LDA (VWN) run on NbGeAs (P4/nmm, no. 129) finished: calculated band gap = 0.00 eV
mBEEF run on W3Ti (Fm-3m, no. 225), keeping the W3Mo lattice finished: calculated band gap = 0.00 eV
HSEsol run on HfMoWC2 (R3m, no. 160), keeping the HfTiWC2 lattice finished: calculated band gap = 0.00 eV
HSE12s+SOC run on LaPd4Au (Cmmm), on the lattice of LaPd4Cu finished: calculated band gap = 0.00 eV
r2SCAN run on BaHfS3 (barium hafnium sulfide) (R-3c, no. 167) finished: calculated band gap = 1.51 eV
LDA (VWN) run on InAlAsP (P2221, no. 17) finished: calculated band gap = 0.93 eV
HSE03 run on Mg2ZnO3 (I4/mmm, no. 139), at a pressure of 8 GPa finished: calculated band gap = 4.29 eV
HSE06 run on V2Co (I4/mcm, no. 140), keeping the Ta2Co lattice finished: calculated band gap = 0.00 eV